compound & system & theory & ⟨d(F–Ga)⟩ (defect F, 3 neighbors, 72-site cell, 1 k-point) [Å] & net μ_spin [μ_B] \\
\hline
wurtzite gallium mononitride & arsenic-fluorine pair (As_N–F_N), charge +2, Cs symmetry & r2SCAN & 2.179 & 0 \\